Computed values

## clean TiN (100) facet, reaction MoCl5 → MoCl4* + Cl* at a full inhibitor layer of phenol (bound by phenol → C6H5O* + ½ H2; 5.6 per nm²), 1.78 nm² cell, gas at 10 Pa
transition-state theory on rev-vdW-DF2//r2SCAN+rVV10 results
remark: not checked against measurements; from a constrained structure, not a true saddle; its electronic state is in doubt; the adsorbed precursor is ionized, so this holds only at about one per cell; the final products' energy is unknown; the top may be a constrained point on the way into the layer; with estimated vibrations
log₁₀ of the net reaction rate per surface site (s⁻¹) at 250 °C, side reactions ignored: -43.2
log₁₀ of the net reaction rate per surface site (s⁻¹) at 400 °C, side reactions ignored: -34.1
log₁₀ of the net reaction rate per surface site (s⁻¹) at 550 °C, side reactions ignored: -28.3

## wz-CoO(0001) with 5.7 bridging OH nm⁻², as a model of the native oxide on cobalt, reaction O-[C3H9Si]* + Ru(EtCp)2 → O-Ru(EtCp)* + [C3H9Si]EtCp (Ru(EtCp)2 = bis(ethylcyclopentadienyl)ruthenium) at a full inhibitor layer of (dimethylamino)trimethylsilane (bound by SiMe3(NMe2) + H* → SiC3H9* + C2H7N; 2.8 per nm²), less one molecule per cell,, 1.40 nm² cell, gas at 10 Pa
transition-state theory on rev-vdW-DF2//r2SCAN+rVV10 results
remark: not checked against measurements; a higher saddle may lie on the way; from a constrained structure, not a true saddle; this method nearly closes the oxide's gap; with estimated vibrations
log₁₀ of the net reaction rate per surface site (s⁻¹) at 150 °C, side reactions ignored: -37.1
log₁₀ of the net reaction rate per surface site (s⁻¹) at 250 °C, side reactions ignored: -30.4
log₁₀ of the net reaction rate per surface site (s⁻¹) at 350 °C, side reactions ignored: -25.8

## bare ruthenium(0001), reaction Ru(tmm)(CO)3 → C7H5O3Ru* + H* (by C-H scission; Ru(tmm)(CO)3 = tricarbonyl(trimethylenemethane)ruthenium) at a full inhibitor layer of butanoic acid (bound by nPrCOOH → C4H7O2* + ½ H2; 6.3 per nm²), less one molecule per cell,, 1.57 nm² cell, gas at 10 Pa
transition-state theory on r2SCAN+rVV10 results
remark: not checked against measurements; assumes that the H is carried off; from a constrained structure, not a true saddle; the inhibitors move aside, over an unknown barrier; the top may be a constrained point on the way into the layer; with estimated vibrations
log₁₀ of the net reaction rate per surface site (s⁻¹) at 150 °C, side reactions ignored: -21.0
log₁₀ of the net reaction rate per surface site (s⁻¹) at 250 °C, side reactions ignored: -17.3
log₁₀ of the net reaction rate per surface site (s⁻¹) at 350 °C, side reactions ignored: -14.7

## amorphous SiO2 with 4.1 OH per nm², reaction [C8H17O3P]H* + Hf(NMe2)4 → [C8H17O3P]Hf(NMe2)3* + HNMe2 (Hf(NMe2)4 = tetrakis(dimethylamido)hafnium) at a full inhibitor layer of octylphosphonic acid (bound by OctPO3H2 + OH* → PC8H18O3* + H2O; 4.1 per nm²), less one molecule per cell,, 1.45 nm² cell, gas at 10 Pa
transition-state theory on ωB97M-V//r2SCAN+rVV10 results
remark: not checked against measurements; a higher saddle may lie on the way; an unconfirmed saddle; one patch of a glass that a learned potential made; the reference layer relaxed to a lower form; the separated products may be too high; the slab has a lower form; with estimated vibrations
log₁₀ of the net reaction rate per surface site (s⁻¹) at 150 °C, side reactions ignored: 3.8
log₁₀ of the net reaction rate per surface site (s⁻¹) at 250 °C, side reactions ignored: 2.6
log₁₀ of the net reaction rate per surface site (s⁻¹) at 350 °C, side reactions ignored: 1.8

## bare W(110), reaction Ta(NtBu)(NMe2)3 → Ta(NtBu)(NMe2)2* + NMe2* (Ta(NtBu)(NMe2)3 = (tert-butylimido)tris(dimethylamido)tantalum) at a full inhibitor layer of butanethiol (bound by BuSH → C4H9S* + ½ H2; 6.1 per nm²), 1.48 nm² cell, gas at 10 Pa
transition-state theory on rev-vdW-DF2//r2SCAN+rVV10 results
remark: not checked against measurements; from a constrained structure, not a true saddle; the final products' energy is unknown; with estimated vibrations
log₁₀ of the net reaction rate per surface site (s⁻¹) at 150 °C, side reactions ignored: -109.7
log₁₀ of the net reaction rate per surface site (s⁻¹) at 250 °C, side reactions ignored: -90.0
log₁₀ of the net reaction rate per surface site (s⁻¹) at 350 °C, side reactions ignored: -76.7

## a-HfO2 (6.7 OH/nm²), reaction O-H* + LaCp3 → O-La(C5H5)2* + CpH (LaCp3 = tris(cyclopentadienyl)lanthanum) at a full inhibitor layer of (dimethylamino)trimethylsilane (bound by SiMe3(NMe2) + H* → SiC3H9* + C2H7N; 2.5 per nm²), less one molecule per cell,, 1.19 nm² cell, gas at 10 Pa
transition-state theory on r2SCAN+rVV10 results
remark: not checked against measurements; one patch of a glass that a learned potential made; with estimated vibrations
log₁₀ of the net reaction rate per surface site (s⁻¹) at 150 °C, side reactions ignored: -0.3
log₁₀ of the net reaction rate per surface site (s⁻¹) at 250 °C, side reactions ignored: -0.6
log₁₀ of the net reaction rate per surface site (s⁻¹) at 350 °C, side reactions ignored: -0.8

## amorphous MoO3 with 4.1 OH per nm² (a model of molybdenum's native oxide), reaction C6H6N* + H2 → aniline + H* at a full inhibitor layer of aniline (bound by aniline + OH* → C6H6N* + H2O; 2.7 per nm²), 1.46 nm² cell, gas at 10 Pa
transition-state theory on HSE06-D3(BJ)//r2SCAN+rVV10 results
remark: r2SCAN+rVV10 missed its lab check on layers' densities and losses; a lower path may exist; a structure isn't fully relaxed; one patch of a glass that a learned potential made
log₁₀ of the net reaction rate per surface site (s⁻¹) at 150 °C, side reactions ignored: -21.0
log₁₀ of the net reaction rate per surface site (s⁻¹) at 250 °C, side reactions ignored: -16.5
log₁₀ of the net reaction rate per surface site (s⁻¹) at 350 °C, side reactions ignored: -13.4
log₁₀ of the net reaction rate per surface site (s⁻¹) at 450 °C, side reactions ignored: -11.2

## bare molybdenum(110), reaction MoO2Cl2 → MoO2Cl* + Cl* at a full inhibitor layer of (dimethylamino)dimethyl(octyl)silane (bound by SiMe2(nOct)(NMe2) → SiC12H28N* + ½ H2; 2.6 per nm²), 1.54 nm² cell, gas at 10 Pa
transition-state theory on rev-vdW-DF2//r2SCAN+rVV10 results
remark: not checked against measurements; from a constrained structure, not a true saddle; other bonds change too; the adsorbed precursor is ionized, so this holds only at about one per cell; the inhibitors move aside, over an unknown barrier; the top may be a constrained point on the way into the layer; with estimated vibrations
log₁₀ of the net reaction rate per surface site (s⁻¹) at 250 °C, side reactions ignored: -7.3
log₁₀ of the net reaction rate per surface site (s⁻¹) at 400 °C, side reactions ignored: -5.8
log₁₀ of the net reaction rate per surface site (s⁻¹) at 550 °C, side reactions ignored: -4.8

## product state of O-H* + Ru(cymene)(chd) → O-Ru(cymene)(chd·H)* on amorphous TiO2 with 4.1 OH per nm², reaction Ru(cymene)(chd·H)* + H2 → RuH(cymene)(chd·H)* + H* (with that H on an atom that held the fragment, and then RuC16H24 leaves to the gas), 1.46 nm² cell, gas at 10 Pa
transition-state theory on HSE06-D3(BJ)//r2SCAN+rVV10 results
remark: not checked against measurements; a lower path may exist; an upper limit; one patch of a glass that a learned potential made
log₁₀ of the net reaction rate per surface site (s⁻¹) at 150 °C, side reactions ignored: -10.3
log₁₀ of the net reaction rate per surface site (s⁻¹) at 250 °C, side reactions ignored: -7.4
log₁₀ of the net reaction rate per surface site (s⁻¹) at 350 °C, side reactions ignored: -5.5
log₁₀ of the net reaction rate per surface site (s⁻¹) at 450 °C, side reactions ignored: -4.3

## bare copper(111), reaction HfCl4 → HfCl3* + Cl* at a full inhibitor layer of phenol (bound by phenol → C6H5O* + ½ H2; 4.7 per nm²), less one molecule per cell,, 1.48 nm² cell, gas at 10 Pa
transition-state theory on optB88-vdW//r2SCAN+rVV10 results
remark: not checked against measurements; from a constrained structure, not a true saddle; the inhibitors move aside, over an unknown barrier; the product can fall back, so it assumes a further step that takes 1 s; with estimated vibrations
log₁₀ of the net reaction rate per surface site (s⁻¹) at 150 °C, side reactions ignored: -13.2
log₁₀ of the net reaction rate per surface site (s⁻¹) at 250 °C, side reactions ignored: -13.0
log₁₀ of the net reaction rate per surface site (s⁻¹) at 350 °C, side reactions ignored: -12.8

## β-Si3N4(0001) surface terminated with 6.0 OH nm⁻² and 6.0 NH nm⁻², reaction O-H* + Si(nPr)(OMe)3 → O-Si(nPr)(OMe)2* + MeOH (Si(nPr)(OMe)3 = trimethoxy(propyl)silane), 1.50 nm² cell, gas at 10 Pa
transition-state theory on r2SCAN+rVV10 results
remark: this method missed its lab check on sticking probabilities; a lower path may exist; the slab has a lower form
log₁₀ of the net reaction rate per surface site (s⁻¹) at 150 °C, side reactions ignored: -5.7
log₁₀ of the net reaction rate per surface site (s⁻¹) at 250 °C, side reactions ignored: -5.4
log₁₀ of the net reaction rate per surface site (s⁻¹) at 350 °C, side reactions ignored: -5.1
log₁₀ of the net reaction rate per surface site (s⁻¹) at 450 °C, side reactions ignored: -4.9

## bare rhodium(111), reaction MoOCl4 → MoOCl3* + Cl*, 0.99 nm² cell, gas at 10 Pa
transition-state theory on rev-vdW-DF2//r2SCAN+rVV10 results
remark: this method missed its lab check on sticking probabilities; a lower, reacted state exists; an upper limit; its electronic state is in doubt; no saddle was found; r2SCAN+rVV10's magnetism here may be an artefact
log₁₀ of the net reaction rate per surface site (s⁻¹) at 150 °C, side reactions ignored: 4.2
log₁₀ of the net reaction rate per surface site (s⁻¹) at 250 °C, side reactions ignored: 4.2
log₁₀ of the net reaction rate per surface site (s⁻¹) at 350 °C, side reactions ignored: 4.1
log₁₀ of the net reaction rate per surface site (s⁻¹) at 450 °C, side reactions ignored: 4.1

## Si(110), with one H on each top Si atom, reaction Si-H* + Ru(tmm)(CO)3 → Si-Ru(CO)3(tmm·H)* (Ru(tmm)(CO)3 = tricarbonyl(trimethylenemethane)ruthenium), 1.25 nm² cell, gas at 10 Pa
transition-state theory on r2SCAN+rVV10 results
remark: this method missed its lab check on sticking probabilities; from a constrained structure, not a true saddle; the product can fall back, so it assumes a further step that takes 1 s; with estimated vibrations
log₁₀ of the net reaction rate per surface site (s⁻¹) at 150 °C, side reactions ignored: -15.8
log₁₀ of the net reaction rate per surface site (s⁻¹) at 250 °C, side reactions ignored: -15.2
log₁₀ of the net reaction rate per surface site (s⁻¹) at 350 °C, side reactions ignored: -14.8
log₁₀ of the net reaction rate per surface site (s⁻¹) at 450 °C, side reactions ignored: -14.5

## a-Al2O3 (7.2 OH/nm²), reaction O-H* + InCp → O-In* + CpH (InCp = (cyclopentadienyl)indium) at a full inhibitor layer of aniline (bound by aniline + OH* → C6H6N* + H2O; 4.5 per nm²), less one molecule per cell,, 1.11 nm² cell, gas at 10 Pa
transition-state theory on rev-vdW-DF2//r2SCAN+rVV10 results
remark: not checked against measurements; one patch of a glass that a learned potential made; the slab has a lower form; with estimated vibrations
log₁₀ of the net reaction rate per surface site (s⁻¹) at 150 °C, side reactions ignored: -6.5
log₁₀ of the net reaction rate per surface site (s⁻¹) at 250 °C, side reactions ignored: -5.2
log₁₀ of the net reaction rate per surface site (s⁻¹) at 350 °C, side reactions ignored: -4.3

## 4H-SiC(0001), with one OH on each top Si atom, reaction O-H* + Hf(MeCp)2Me(OMe) → O-Hf(MeCp)2(OMe)* + CH4 (Hf(MeCp)2Me(OMe) = methoxo(methyl)bis(methylcyclopentadienyl)hafnium), 0.98 nm² cell, gas at 10 Pa
transition-state theory on rev-vdW-DF2//r2SCAN+rVV10 results
remark: this method missed its lab check on sticking probabilities; on the hexagonally stacked one of this polytype's two terraces; the saddle may be that of another motion
log₁₀ of the net reaction rate per surface site (s⁻¹) at 150 °C, side reactions ignored: -11.4
log₁₀ of the net reaction rate per surface site (s⁻¹) at 250 °C, side reactions ignored: -10.1
log₁₀ of the net reaction rate per surface site (s⁻¹) at 350 °C, side reactions ignored: -9.2
log₁₀ of the net reaction rate per surface site (s⁻¹) at 450 °C, side reactions ignored: -8.5

## native oxide of tungsten, modeled as amorphous WO3 with 4.1 OH per nm², reaction C6H11O* + H2 → C6H12O + H* at a full inhibitor layer of 3-hexyne (bound by hexyne + H* → C6H11*; 2.7 per nm²), 1.46 nm² cell, gas at 10 Pa
transition-state theory on optB88-vdW//r2SCAN+rVV10 results
remark: r2SCAN+rVV10 missed its lab check on layers' densities and losses; one patch of a glass that a learned potential made; the loss may only thin the layer
log₁₀ of the net reaction rate per surface site (s⁻¹) at 150 °C, side reactions ignored: -25.2
log₁₀ of the net reaction rate per surface site (s⁻¹) at 250 °C, side reactions ignored: -19.8
log₁₀ of the net reaction rate per surface site (s⁻¹) at 350 °C, side reactions ignored: -16.2
log₁₀ of the net reaction rate per surface site (s⁻¹) at 450 °C, side reactions ignored: -13.6